ScTaNbO6 (P42nm) by r2SCAN meta-GGA → C11 287 GPa, C12 199 GPa, C13 167 GPa, C33 367 GPa, C44 92.8 GPa, C66 209 GPa
BaMg2As2 (I4/mmm, #139) by r²SCAN+rVV10 → C11 109 GPa, C12 12.2 GPa, C13 24.8 GPa, C33 76.3 GPa, C44 14.1 GPa, C66 32.9 GPa
Co2Al2Ge (P-3m1, #164) by r2SCAN meta-GGA → C11 293 GPa, C12 124 GPa, C13 84.5 GPa, C33 311 GPa, C44 106 GPa, C14 -9.9 GPa
C5H9NO2PbS (P21) by r²SCAN+rVV10 → C46 0.1 GPa
Ti4ZnGeN2 (P-6m2, #187) by r2SCAN meta-GGA → C11 299 GPa, C12 94.3 GPa, C13 103 GPa, C33 288 GPa, C44 111 GPa
Y12Fe6Ga (Im-3) by r2SCAN meta-GGA → C11 85.1 GPa, C12 38.5 GPa, C44 30.0 GPa
Hf5TiN5 (C2/m) by r2SCAN meta-GGA → C11 450 GPa, C12 156 GPa, C13 154 GPa, C22 424 GPa, C23 140 GPa, C33 450 GPa
V5O12 (C2, #5) by r²SCAN+U → C11 95.0 GPa, C12 43.5 GPa, C13 29.2 GPa, C22 58.6 GPa, C23 26.4 GPa, C33 96.5 GPa
MnAs4S7 (C2/m, #12) by r²SCAN+rVV10 → C44 10.5 GPa, C55 14.9 GPa, C66 49.7 GPa, C15 1.0 GPa, C25 1.3 GPa, C35 2.1 GPa
Sr2CoWO6 (P21/c) by r²SCAN+U → C44 78.6 GPa, C55 78.9 GPa, C66 49.0 GPa, C15 -2.0 GPa, C25 0.6 GPa, C35 0.3 GPa
K2(OH)Br (P21/m, #11) by r2SCAN meta-GGA → C46 -3.5 GPa
NiP4O12 (C2/c, #15) by r²SCAN+U → C44 37.9 GPa, C55 30.3 GPa, C66 39.0 GPa, C15 -15.5 GPa, C25 1.3 GPa, C35 -6.5 GPa
Zr2CuSb3 (P-4m2, #115) by r2SCAN meta-GGA → C11 155 GPa, C12 70.2 GPa, C13 65.6 GPa, C33 166 GPa, C44 36.0 GPa, C66 88.9 GPa
Sc2ZrSe4 (C2/m, #12) by r2SCAN meta-GGA → C46 4.0 GPa
C10H12N2O4S (P-1, #2) by r²SCAN+rVV10 → C44 10.8 GPa, C55 10.0 GPa, C66 4.7 GPa, C14 -3.0 GPa, C15 0.0 GPa, C16 -1.9 GPa
CaFeSiO5 (C2/c, #15) by r²SCAN+U (remark: elastically unstable) → C11 214 GPa, C12 97.0 GPa, C13 67.7 GPa, C22 249 GPa, C23 70.8 GPa, C33 233 GPa